Relaxed structures from a DFT study of interstitial Zn near the interface of amorphous Al2O3 on amorphous InGaZn4O7

They can include metastable forms and reference structures, such as a clean host or a free molecule. Learned potentials proposed many of the starting structures, and made any amorphous part.

A periodic cell (Al52Ga11In11O155Zn45, charge +2), relaxed in r2SCAN:
274
Lattice="11 0 0 0 11 0 0 0 25.5228" pbc="T T T"
O 2.184 0.309 0.022
Al 3.624 1.343 0.044
Zn 3.574 4.376 0.052
Zn 0.557 1.322 0.185
O 5.525 3.891 0.166
O 8.563 7.744 0.192
Zn 2.304 6.913 0.305
Al 10.68 4.578 0.352
Zn 10.53 7.897 0.428
Zn 5.098 8.64 0.383
Ga 6.653 0.496 0.508
In 7.551 5.817 0.647
O 7.005 9.724 0.595
O 3.212 8.813 0.783
Zn 8.624 2.317 1.404
O 2.997 5.59 1.45
O 6.024 7.197 1.446
O 3.966 1.873 1.704
O 10.428 1.566 1.831
O 6.885 1.363 2.12
O 7.767 4 2.059
O 10.846 4.475 2.15
O 0.857 7.609 2.106
In 7.75 8.454 2.136
In 5.718 3.192 2.25
Zn 4.465 6.52 2.377
Zn 1.347 5.716 2.561
O 8.724 6.628 2.632
Zn 2.361 8.873 2.595
Zn 10.682 10.902 2.763
Ga 3.064 0.953 3.033
O 9.537 9.367 3.002
O 1.673 10.678 3.021
Zn 0.339 2.781 3.165
O 4.888 4.872 3.308
Zn 10.469 7.663 3.509
In 8.952 4.812 3.637
O 3.799 7.907 3.626
O 6.964 9.585 3.689
Zn 6.322 0.617 3.842
O 2.163 2.408 3.828
O 4.397 10.973 3.841
O 5.493 2.499 4.365
O 1.942 5.468 4.445
Zn 5.257 8.97 4.42
In 3.434 3.855 4.62
Ga 8.667 10.019 4.643
O 10.212 3.383 4.719
O 10.307 0.175 4.802
Zn 5.782 5.731 4.803
O 0.967 8.414 4.854
Zn 1.111 10.378 5.019
O 9.955 6.356 5.099
Zn 2.627 7.287 5.075
O 7.588 4.995 5.297
O 7.679 0.452 5.374
O 6.388 7.368 5.555
Zn 4.28 0.49 5.71
In 0.381 4.841 5.759
Zn 9.444 1.579 5.918
Ga 8.169 6.876 5.904
O 8.928 8.69 5.927
In 6.45 3.202 6.133
O 4.642 4.674 6.063
O 2.418 0.184 6.212
O 5.059 9.714 6.232
In 10.826 8.011 6.576
O 1.809 3.569 6.67
O 3.28 7.669 6.861
Zn 6.641 10.77 6.891
O 5.39 1.431 7.032
Zn 1.504 1.644 6.975
O 8.225 2.502 7.151
Zn 5.312 8.037 7.159
Zn 2.851 9.572 7.419
O 0.561 6.186 7.452
O 10.711 1.449 7.611
O 0.869 9.314 7.75
O 8.646 6.837 7.79
Zn 4.622 5.073 7.944
O 6.178 3.958 8.164
Zn 2.297 6.819 8.269
Zn 9.721 2.882 8.538
Ga 1.949 3.813 8.522
O 5.67 6.699 8.521
O 6.819 9.732 8.497
Zn 4.217 1.215 8.556
Zn 7.294 5.492 8.581
Zn 0.098 10.828 8.633
Zn 6.995 2.296 8.74
O 2.545 2.105 8.909
Zn 10.241 5.739 8.94
O 3.877 10.302 8.951
O 3.095 5.103 9.128
In 8.347 8.501 9.087
O 0.355 4.002 9.399
O 8.75 4.523 9.363
O 9.527 10.127 9.716
O 5.689 1.412 9.928
O 2.557 7.648 9.961
Zn 5.697 10.336 10.018
O 8.576 2.065 10.061
O 10.483 7.136 10.282
Zn 5.383 7.177 10.317
O 1.172 10.976 10.293
O 7.476 7.498 10.731
In 2.88 9.616 10.695
Ga 8.576 0.387 10.75
In 2.155 1.695 11.005
Ga 8.393 3.702 11.094
Ga 1.148 7.245 11.059
Zn 3.425 5.057 11.215
O 6.578 3.917 11.344
O 4.898 8.82 11.304
Ga 5.413 2.467 11.406
Zn 0.382 4.397 11.361
Zn 10.818 9.97 11.369
O 3.702 3.161 11.526
O 7.163 10.524 11.491
O 3.53 0.299 11.809
Zn 9.085 6.958 11.761
O 9.585 4.94 11.851
O 4.908 6.112 11.925
O 1.254 8.814 12.014
O 0.697 2.664 12.149
O 1.688 5.739 12.058
Zn 6.806 8.738 12.125
O 9.73 0.424 12.233
O 9.503 8.726 12.666
Zn 6.469 5.303 12.77
O 8.421 2.644 12.88
Zn 4.555 7.686 13.038
O 5.627 1.642 13.158
Ga 10.171 2.083 13.168
Zn 8.538 10.252 13.301
Al 4.122 0.524 13.428
O 7.996 6.289 13.57
Zn 0.151 8.573 13.683
Zn 9.622 5.283 13.816
O 2.898 7.526 13.921
Al 1.934 6.022 14.046
O 6.299 8.312 14.013
Ga 7.094 2.47 14.144
Zn 4.295 3.248 14.078
Zn 1.571 2.659 14.17
O 2.704 4.402 14.215
O 0.164 6.667 14.193
O 3.175 1.634 14.295
O 6.17 4.111 14.33
O 4.229 9.965 14.333
O 0.176 1.227 14.392
O 10.488 3.723 14.398
O 7.265 10.643 14.63
O 1.259 9.664 14.851
Al 7.562 7.345 14.96
Al 2.857 8.931 14.993
Al 5.803 9.777 15.223
Al 0.355 0.016 15.573
O 7.777 1.917 15.784
O 9.051 7.833 15.817
O 1.729 5.957 15.948
O 9.682 10.431 15.928
O 4.29 5.705 15.989
Al 0.124 6.73 16.034
Al 8.103 0.222 16.059
O 4.581 3.254 16.141
Al 10.75 3.786 16.125
Al 2.925 4.439 16.144
Al 5.861 4.808 16.057
O 1.474 3.233 16.247
O 6.752 6.412 16.177
O 5.356 0.177 16.518
O 10.067 5.424 16.568
O 3.177 8.395 16.618
O 6.386 8.905 16.651
O 7.371 4.196 16.975
O 0.321 8.201 17.05
Al 9.717 8.974 16.97
O 0.851 0.548 17.087
Al 4.834 1.793 17.101
O 9.823 2.891 17.252
Al 3.516 6.484 17.435
Al 1.605 1.994 17.544
Al 7.941 2.583 17.553
Al 8.555 5.362 17.565
O 7.717 0.008 17.765
Al 6.407 7.455 17.771
O 3.278 1.522 17.919
O 3.04 4.724 17.922
Al 1.901 8.639 17.862
Al 6.061 10.246 17.971
O 6.155 2.354 18.2
O 5.034 6.517 18.422
O 7.78 6.615 18.54
O 2.409 7.177 18.634
O 9.477 9.441 18.665
O 2.212 10.043 18.835
O 1.081 2.942 18.927
O 5.931 8.807 19.036
O 8.769 1.91 19.103
Al 10.19 3.073 19.123
O 9.157 4.577 19.108
O 5.087 0.139 19.312
Al 8.939 0.149 19.268
Al 3.324 0.348 19.254
Al 2.498 4.186 19.491
Al 5.73 3.1 19.727
O 3.929 3.101 20.098
O 6.453 4.693 20.059
O 1.121 5.288 20.078
Al 5.187 5.928 20.086
O 0.72 8.411 20.124
Al 9.991 8.509 20.064
Al 8.167 5.63 20.165
O 10.666 0.258 20.267
Al 2.01 6.953 20.345
Al 1.175 10.146 20.424
O 9.313 7.002 20.464
O 3.562 5.576 20.636
Al 5.024 8.645 20.563
O 7.747 10.793 20.567
O 2.442 0.428 20.792
Al 6.099 0.345 20.864
O 10.524 3.027 20.957
O 3.295 8.336 20.974
O 5.895 2.067 21.149
O 5.853 7.165 21.18
Al 0.565 4.358 21.438
Al 10.738 1.426 21.685
O 9.523 9.188 21.653
O 5.286 9.985 21.656
Al 4.242 2.629 21.85
O 8.37 5.548 22.033
O 2.184 3.758 22.059
O 1.823 6.636 22.147
Al 9.023 7.298 22.196
Al 8.395 10.475 22.241
O 0.952 10.06 22.358
O 9.226 1.12 22.529
Al 3.283 5.337 22.516
Al 2.349 0.314 22.586
Al 2.963 8.076 22.749
O 3.957 1.146 22.781
O 4.709 4.085 22.812
O 6.829 0.318 23.003
O 1.062 1.607 22.954
O 10.786 4.81 22.98
O 7.628 7.94 23.011
Al 5.968 7.226 23.083
O 4.204 6.836 23.158
Al 8.954 4.576 23.345
O 10.427 7.492 23.29
O 7.55 3.378 23.398
Al 10.614 9.311 23.38
Al 5.068 10.565 23.39
O 3.254 9.846 23.498
Al 7.892 1.659 23.551
Al 0.805 6.354 23.662
Al 1.642 3.26 23.786
O 8.962 9.942 23.909
Al 6.037 4.217 23.991
O 2.286 5.097 24.106
O 5.755 8.869 24.101
O 6.525 5.883 24.208
O 1.927 7.869 24.227
Al 7.702 8.881 24.566
O 3.021 2.731 24.766
Al 2.122 9.564 25.023
O 5.052 0.406 25.095
O 0.395 3.158 25.12
O 9.071 4.732 25.132
O 0.296 9.547 25.098
O 8.021 1.475 25.278
O 0.351 6.142 25.442

A periodic cell (Al52Ga11In11O155Zn45), relaxed in r2SCAN:
274
Lattice="11 0 0 0 11 0 0 0 25.5228" pbc="T T T"
Al 3.622 1.36 0.017
Zn 3.549 4.379 0.062
Zn 0.555 1.336 0.214
O 5.489 3.849 0.153
O 8.571 7.758 0.177
Al 10.68 4.567 0.353
Zn 2.225 6.978 0.408
Zn 5.086 8.632 0.399
Ga 6.638 0.493 0.521
Zn 10.511 7.887 0.491
O 7.011 9.726 0.587
In 7.564 5.805 0.686
O 3.202 8.853 0.789
Zn 8.606 2.297 1.43
O 2.981 5.592 1.439
O 5.993 7.199 1.428
O 3.938 1.868 1.676
O 10.407 1.538 1.808
O 7.733 3.963 2.046
O 6.862 1.353 2.122
O 10.847 4.449 2.135
O 0.875 7.586 2.096
In 7.737 8.431 2.142
In 5.684 3.18 2.279
Zn 4.46 6.495 2.394
O 8.646 6.553 2.53
Zn 1.348 5.663 2.601
Zn 2.378 8.878 2.637
Zn 10.667 10.872 2.751
Ga 3.049 0.949 3.024
O 9.542 9.31 2.982
O 1.658 10.671 2.977
Zn 0.314 2.753 3.176
O 4.86 4.853 3.33
In 8.926 4.79 3.631
Zn 10.523 7.665 3.559
O 3.79 7.887 3.629
O 6.963 9.573 3.679
Zn 6.325 0.597 3.846
O 2.142 2.396 3.806
O 4.395 10.949 3.783
O 5.453 2.463 4.392
Zn 5.242 8.968 4.428
O 1.926 5.456 4.466
Ga 8.668 9.995 4.641
O 10.172 3.336 4.707
In 3.4 3.831 4.684
O 10.293 0.153 4.767
Zn 5.743 5.756 4.825
O 0.974 8.419 4.86
O 9.932 6.34 5.014
Zn 1.105 10.387 5.014
Zn 2.621 7.258 5.098
O 7.556 4.998 5.27
O 7.678 0.43 5.364
Zn 4.303 0.581 5.646
O 6.378 7.395 5.553
In 0.341 4.822 5.779
Zn 9.432 1.6 5.863
Ga 8.161 6.855 5.896
O 8.935 8.672 5.919
O 2.438 0.24 6.136
O 4.657 4.663 6.087
In 6.45 3.243 6.151
O 4.99 9.757 6.21
In 10.832 8.042 6.614
O 1.866 3.577 6.663
Zn 1.491 1.666 6.918
O 3.29 7.669 6.86
Zn 6.619 10.767 6.874
O 5.415 1.447 7.043
O 8.209 2.481 7.136
Zn 5.337 8.084 7.182
Zn 2.909 9.605 7.312
O 0.571 6.206 7.442
O 10.708 1.459 7.565
O 8.643 6.778 7.747
O 0.924 9.371 7.719
Zn 4.62 5.063 7.966
O 6.2 3.987 8.226
Zn 2.318 6.819 8.271
O 6.721 9.601 8.411
Zn 4.207 1.219 8.524
Zn 9.708 2.886 8.483
Ga 1.962 3.821 8.524
O 5.568 6.699 8.518
Zn 0.07 10.843 8.588
Zn 6.983 2.291 8.714
Zn 7.268 5.564 8.751
Zn 10.223 5.745 8.889
O 3.813 10.335 8.919
O 2.567 2.126 8.957
In 8.282 8.423 9.074
O 3.111 5.084 9.2
O 8.774 4.477 9.341
O 0.354 3.989 9.378
O 9.453 10.099 9.612
O 5.675 1.408 9.921
O 2.473 7.577 10
Zn 5.653 10.269 9.964
O 8.562 2.038 10.083
O 10.433 7.13 10.262
Zn 5.45 7.206 10.332
O 1.073 10.983 10.302
O 7.446 7.078 10.492
Ga 8.446 0.312 10.647
In 2.748 9.602 10.599
In 2.147 1.677 10.985
Ga 8.413 3.707 11.043
Ga 1.068 7.191 11.099
O 4.745 8.839 11.072
Zn 3.403 5.157 11.232
Zn 10.678 9.846 11.25
Zn 0.315 4.335 11.311
Ga 5.422 2.463 11.376
O 6.608 3.897 11.405
O 7.072 10.385 11.37
O 3.749 3.228 11.681
Zn 8.972 6.956 11.711
O 3.476 0.267 11.811
O 9.547 4.954 11.854
O 1.171 8.806 11.988
O 0.636 2.582 12.121
O 1.567 5.659 12.106
O 9.555 0.253 12.179
O 4.868 6.204 12.242
O 9.392 8.65 12.605
Zn 6.557 5.322 12.745
Zn 5.341 8.389 12.713
Ga 10.135 1.791 12.948
O 8.553 2.758 13.014
Zn 8.051 9.938 13.012
O 5.639 1.61 13.162
Al 4.08 0.513 13.419
Zn 0.038 8.679 13.622
O 7.991 6.235 13.697
Zn 4.248 3.243 13.832
Zn 9.588 5.172 13.801
O 2.626 7.351 14.023
Ga 7.111 2.46 14.12
Al 1.492 5.8 14.077
Zn 4.2 6.279 14.113
O 3.136 1.679 14.245
Zn 1.481 2.659 14.177
O 10.978 6.843 14.22
O 6.152 4.094 14.337
O 2.896 4.585 14.291
O 6.141 8.146 14.339
O 4.182 9.919 14.304
O 0.155 4.254 14.366
O 0.007 1.371 14.453
O 7.17 10.504 14.639
O 1.223 9.751 14.769
Al 2.747 8.862 14.9
Al 7.58 7.305 15.057
Al 5.702 9.713 15.339
Al 0.319 0.079 15.536
O 7.812 1.861 15.761
O 9.025 7.927 15.907
Al 8.054 0.15 16.001
O 1.372 5.752 16.047
O 4.371 5.785 16.002
Al 10.883 6.896 16.005
O 9.683 10.489 15.95
Al 5.939 4.722 16.084
O 1.679 3.182 16.232
O 4.646 3.293 16.219
Al 0.116 4.209 16.193
Al 3.056 4.362 16.178
O 6.875 6.341 16.343
O 9.883 5.567 16.535
O 5.341 0.157 16.56
O 3.136 8.354 16.555
O 6.285 8.871 16.781
O 0.912 0.523 17.049
O 7.406 4.124 16.954
O 0.315 8.298 17.043
Al 9.719 9.088 17.019
Al 4.897 1.794 17.148
O 10.077 3.105 17.134
Al 8.128 2.592 17.439
Al 1.653 1.97 17.518
Al 8.443 5.421 17.544
Al 3.554 6.542 17.503
O 7.74 10.914 17.739
Al 1.9 8.678 17.829
O 3.325 1.513 17.937
O 3.108 4.799 17.919
Al 6.433 7.487 17.907
Al 6.078 10.244 18.043
O 6.251 2.31 18.218
O 5.046 6.55 18.486
O 2.416 7.235 18.642
O 7.773 6.626 18.668
O 9.505 9.436 18.723
O 2.233 10.049 18.84
O 8.976 1.865 18.876
O 1.184 2.968 18.897
Al 10.297 3.141 19.012
O 9.128 4.552 19.063
Al 8.985 0.14 19.245
O 5.997 8.825 19.157
Al 3.347 0.346 19.276
O 5.106 0.146 19.356
Al 2.551 4.209 19.494
Al 5.785 3.079 19.718
O 1.143 5.308 20.043
O 3.978 3.114 20.078
O 6.476 4.676 20.065
Al 5.217 5.907 20.139
Al 10.02 8.472 20.093
Al 8.216 5.599 20.188
O 0.746 8.421 20.155
O 10.689 0.26 20.28
Al 2.02 6.977 20.354
Al 1.186 10.152 20.448
O 9.422 6.934 20.502
O 3.57 5.578 20.631
Al 5.042 8.627 20.63
O 7.786 10.879 20.552
O 2.456 0.417 20.807
Al 6.127 0.354 20.922
O 10.551 3.05 20.872
O 3.311 8.332 20.997
O 5.922 2.081 21.162
O 5.861 7.142 21.231
Al 0.572 4.382 21.409
O 9.493 9.172 21.636
Al 10.747 1.468 21.653
O 5.307 9.981 21.683
Al 4.265 2.639 21.842
O 2.192 3.771 22.017
O 8.352 5.545 22.044
O 1.826 6.637 22.146
Al 9.032 7.291 22.213
Al 8.434 10.506 22.226
O 0.95 10.062 22.383
O 9.244 1.161 22.521
Al 3.28 5.333 22.524
Al 2.349 0.325 22.607
O 3.97 1.149 22.762
O 4.718 4.096 22.796
Al 2.971 8.067 22.776
O 1.067 1.635 22.907
O 10.777 4.804 22.948
O 6.848 0.327 22.969
O 7.637 7.924 23.035
Al 5.977 7.21 23.128
O 4.206 6.824 23.173
O 10.443 7.496 23.285
O 7.543 3.377 23.397
Al 8.947 4.575 23.356
Al 10.627 9.305 23.418
Al 5.068 10.549 23.407
O 3.261 9.839 23.491
Al 7.9 1.665 23.56
Al 0.818 6.352 23.677
Al 1.636 3.27 23.763
O 8.974 9.959 23.892
Al 6.027 4.207 24.011
O 2.263 5.084 24.081
O 5.753 8.865 24.107
O 6.528 5.866 24.232
O 1.936 7.859 24.243
Al 7.716 8.892 24.573
O 3.027 2.743 24.722
Al 2.119 9.569 25.026
O 5.051 0.41 25.076
O 0.395 3.157 25.094
O 9.074 4.726 25.126
O 0.297 9.527 25.121
O 8.008 1.464 25.277
O 2.173 0.335 25.443
O 0.336 6.137 25.434

A periodic cell (Al52Ga11In11O155Zn45, charge +1, net moment 1 μB), relaxed in r2SCAN:
274
Lattice="11 0 0 0 11 0 0 0 25.5228" pbc="T T T"
Al 3.627 1.354 0.041
Zn 3.578 4.401 0.046
Zn 0.566 1.342 0.206
O 5.527 3.895 0.153
O 8.566 7.747 0.172
Al 10.69 4.581 0.354
Zn 2.248 6.967 0.376
Zn 10.519 7.896 0.443
Zn 5.095 8.629 0.381
Ga 6.646 0.496 0.517
O 7.01 9.725 0.588
In 7.563 5.808 0.659
O 3.211 8.841 0.786
Zn 8.616 2.306 1.42
O 2.994 5.601 1.442
O 6.012 7.194 1.432
O 3.965 1.862 1.701
O 10.421 1.556 1.82
O 6.874 1.358 2.123
O 7.756 3.987 2.052
O 10.856 4.469 2.142
O 0.875 7.6 2.097
In 7.745 8.442 2.132
In 5.706 3.196 2.264
Zn 4.465 6.516 2.391
Zn 1.358 5.69 2.591
O 8.704 6.593 2.573
Zn 2.378 8.88 2.623
Zn 10.68 10.891 2.761
Ga 3.065 0.955 3.049
O 9.541 9.342 2.984
O 1.672 10.677 3.009
Zn 0.326 2.775 3.173
O 4.87 4.871 3.323
Zn 10.489 7.658 3.526
In 8.932 4.809 3.646
O 3.799 7.901 3.642
O 6.96 9.566 3.684
O 2.152 2.406 3.821
Zn 6.308 0.615 3.853
O 4.392 10.965 3.851
O 5.48 2.5 4.369
O 1.933 5.465 4.467
Zn 5.271 8.943 4.46
Ga 8.662 10.007 4.632
O 10.187 3.362 4.713
In 3.417 3.843 4.66
O 10.296 0.161 4.785
Zn 5.753 5.737 4.825
O 0.961 8.412 4.861
Zn 1.101 10.377 5.021
O 9.934 6.352 5.077
Zn 2.62 7.28 5.098
O 7.567 5.004 5.298
O 7.679 0.447 5.355
O 6.353 7.365 5.603
Zn 4.274 0.469 5.732
In 0.355 4.831 5.775
Zn 9.438 1.587 5.893
Ga 8.143 6.874 5.931
O 8.909 8.677 5.913
In 6.438 3.214 6.141
O 4.633 4.676 6.093
O 2.404 0.19 6.205
O 5.071 9.709 6.256
In 10.801 8.021 6.59
O 1.822 3.569 6.68
O 3.268 7.673 6.884
Zn 6.663 10.764 6.883
O 5.402 1.43 7.039
Zn 1.492 1.647 6.983
O 8.211 2.494 7.141
Zn 5.289 8.033 7.223
Zn 2.807 9.576 7.432
O 0.543 6.195 7.463
O 10.698 1.438 7.609
O 8.596 6.832 7.819
O 0.842 9.324 7.758
Zn 4.606 5.074 7.978
O 6.161 3.948 8.19
Zn 2.281 6.815 8.285
Zn 4.202 1.222 8.54
Zn 9.702 2.881 8.512
Ga 1.941 3.831 8.534
O 6.845 9.752 8.498
Zn 7.249 5.497 8.631
O 5.615 6.698 8.625
Zn 6.977 2.267 8.721
Zn 0.061 10.823 8.652
O 2.553 2.135 8.942
Zn 10.207 5.748 8.927
O 3.802 10.343 8.932
O 3.089 5.101 9.193
In 8.285 8.46 9.188
O 0.335 3.999 9.397
O 8.735 4.509 9.357
O 9.505 10.1 9.752
O 5.678 1.388 9.94
O 2.531 7.641 9.979
Zn 5.671 10.313 9.959
O 8.553 2.037 10.056
O 10.437 7.132 10.298
O 1.152 10.981 10.308
Zn 5.246 7.149 10.445
In 2.876 9.618 10.723
Ga 8.53 0.357 10.753
O 7.383 7.48 10.848
In 2.146 1.701 10.999
Ga 8.401 3.682 11.066
Ga 1.11 7.256 11.058
O 4.871 8.916 11.127
O 6.583 3.911 11.329
Zn 0.354 4.397 11.336
Zn 3.424 5.088 11.286
Ga 5.417 2.458 11.398
Zn 10.804 9.979 11.385
O 3.725 3.182 11.633
O 7.163 10.453 11.558
O 9.56 4.94 11.848
Zn 9.043 6.995 11.79
O 3.478 0.324 11.863
O 1.232 8.814 12.031
O 1.639 5.743 12.077
O 9.7 0.417 12.241
O 0.703 2.675 12.166
O 4.88 6.115 12.166
Zn 6.456 8.699 12.224
Zn 6.572 5.3 12.711
O 9.507 8.703 12.719
O 8.433 2.658 12.882
Ga 10.171 2.051 13.15
O 5.643 1.635 13.162
Zn 8.423 10.189 13.203
Al 4.121 0.548 13.457
O 8.023 6.285 13.617
Zn 0.14 8.586 13.698
Zn 9.637 5.261 13.798
O 2.875 7.501 13.924
Zn 4.302 3.292 13.968
Al 1.862 6.033 14.002
Ga 7.104 2.462 14.127
Zn 1.583 2.65 14.142
Zn 4.673 6.834 14.058
O 6.214 8.2 14.147
O 2.706 4.441 14.203
O 0.139 6.667 14.229
O 6.193 4.114 14.317
O 0.191 1.231 14.39
O 3.222 1.684 14.361
O 10.509 3.721 14.402
O 4.228 10.004 14.364
O 7.249 10.557 14.646
Al 2.862 8.945 14.925
O 1.264 9.67 14.853
Al 7.617 7.339 14.999
Al 5.771 9.758 15.267
Al 0.357 0.019 15.568
O 7.778 1.883 15.766
O 4.363 5.795 15.827
O 9.084 7.816 15.88
O 9.696 10.43 15.948
Al 8.1 0.184 16.041
O 1.765 5.98 15.96
Al 10.761 3.777 16.123
Al 2.925 4.447 16.091
Al 5.924 4.768 16.055
Al 0.139 6.733 16.06
O 1.495 3.242 16.23
O 4.61 3.326 16.151
O 6.803 6.387 16.208
O 5.365 0.182 16.544
O 10.104 5.412 16.602
O 3.207 8.392 16.569
O 6.399 8.909 16.693
O 7.421 4.168 16.965
Al 9.752 8.986 16.993
O 0.878 0.546 17.078
Al 4.848 1.82 17.075
O 0.356 8.216 17.06
O 9.847 2.861 17.245
Al 3.515 6.54 17.366
Al 1.628 1.997 17.521
Al 7.966 2.544 17.541
Al 8.572 5.362 17.569
O 7.735 0.024 17.766
O 3.103 4.775 17.85
Al 6.436 7.466 17.794
Al 1.941 8.671 17.835
O 3.301 1.54 17.906
Al 6.078 10.264 18.002
O 6.17 2.358 18.184
O 5.048 6.506 18.358
O 7.795 6.61 18.559
O 2.447 7.211 18.616
O 9.488 9.445 18.679
O 2.249 10.06 18.825
O 1.115 2.976 18.887
O 8.785 1.917 19.11
Al 10.212 3.076 19.11
O 9.183 4.579 19.107
O 5.936 8.808 19.055
O 5.107 0.152 19.337
Al 8.954 0.156 19.274
Al 3.35 0.373 19.254
Al 2.534 4.225 19.428
Al 5.747 3.104 19.714
O 6.469 4.7 20.035
O 1.156 5.302 20.049
Al 5.207 5.94 20.046
O 3.943 3.126 20.056
O 0.746 8.425 20.118
Al 10.016 8.513 20.072
Al 8.192 5.628 20.169
O 10.683 0.266 20.258
Al 2.042 6.972 20.33
Al 1.197 10.158 20.419
O 9.343 7.003 20.465
O 3.581 5.596 20.598
Al 5.034 8.655 20.578
O 7.755 10.801 20.566
O 2.451 0.445 20.784
Al 6.115 0.365 20.908
O 10.568 3.028 20.931
O 3.304 8.351 20.973
O 5.891 2.091 21.143
O 5.864 7.163 21.162
Al 0.61 4.361 21.413
O 9.54 9.198 21.649
Al 10.755 1.433 21.68
O 5.295 9.988 21.668
Al 4.218 2.659 21.831
O 2.231 3.751 22.037
O 8.387 5.55 22.028
O 1.842 6.639 22.131
Al 9.039 7.299 22.196
Al 8.411 10.481 22.237
O 0.959 10.077 22.353
O 9.239 1.131 22.522
Al 3.304 5.347 22.502
Al 2.358 0.33 22.587
O 3.964 1.162 22.761
O 4.727 4.104 22.789
Al 2.977 8.081 22.752
O 1.075 1.626 22.938
O 6.835 0.337 22.973
O 10.813 4.804 22.951
O 7.638 7.952 22.993
O 4.222 6.843 23.139
Al 5.984 7.225 23.077
Al 8.976 4.576 23.34
O 10.448 7.493 23.274
O 7.565 3.384 23.387
Al 10.625 9.313 23.381
Al 5.069 10.566 23.396
O 3.261 9.852 23.489
Al 7.903 1.666 23.552
Al 0.833 6.355 23.66
Al 1.658 3.274 23.78
O 8.967 9.949 23.902
Al 6.048 4.223 23.985
O 2.293 5.097 24.079
O 5.763 8.87 24.097
O 6.542 5.887 24.196
O 1.949 7.865 24.226
Al 7.706 8.886 24.563
O 3.04 2.746 24.755
Al 2.126 9.572 25.019
O 5.054 0.414 25.082
O 0.411 3.168 25.109
O 9.087 4.735 25.119
O 0.303 9.534 25.091
O 8.012 1.474 25.276
O 0.353 6.146 25.427
O 2.182 0.326 25.499
